{"compound": "NiCoFe2", "space_group": "Pmmm", "system": "(110) facet, thickness t = 6.2 Å", "method": "PBE", "magnetic moment [μB per atom]": 1.99}